DFT results

The (130) surface of Ba2MgP2 in Cmc21, No. 36 was studied in r²SCAN+rVV10, where its surface energy per unit area equals 0.7 J m-2.
Within r²SCAN+rVV10, the (20-3) surface of Nd5Te7 in C2/m is found to have a surface energy per unit area of 0.6 J m-2.
The (11-1) surface of two-layer pseudowollastonite (CaSiO3) in C2/c was studied in r2SCAN meta-GGA, where its surface energy per unit area equals 0.9 J m-2.
The (22-1) surface of Pd2PbBi in Cm was studied in r2SCAN meta-GGA, where its surface energy per unit area equals 0.7 J m-2.
Within r2SCAN meta-GGA, the (001) surface of Ag2CdSiTe3Se in Cm is found to have a surface energy per unit area of 0.2 J m-2.
The (10-11) surface of Y3In in P63/mmc, No. 194 was studied in r2SCAN meta-GGA, where its surface energy per unit area equals 1.1 J m-2.
Within r2SCAN meta-GGA, the (120) surface of Cu8InGa7O16 in C2/m, No. 12 is found to have a surface energy per unit area of 0.8 J m-2.
Within DFT (PBEsol), the (001) surface of Nb3NiSi3 in C2/m (no spin) is found to have a surface energy per unit area of 2.2 J m-2.
The (03-2) surface of AuGe15Te8Se8 in P1, No. 1 was studied in r2SCAN meta-GGA (remark: perhaps lowered by a distortion), where its surface energy per unit area equals 0.2 J m-2.
The (130) surface of Y2Zn5Si in Cmcm, No. 63 was studied in r²SCAN+rVV10, where its surface energy per unit area equals 1.6 J m-2.
The (104) surface of CaLaPd4Si4 in P4/mmm, No. 123 was studied in r2SCAN meta-GGA, where its surface energy per unit area equals 1.2 J m-2.
The (100) surface of froodite (PdBi2) was studied in r2SCAN meta-GGA, where its surface energy per unit area equals 0.3 J m-2.